DFT results

HSE06+D3(BJ) gives TaPt3Se8 (C2/m) an electronic density of states near the Fermi level (within about 0.4 eV) of 0.228 states/eV per atom.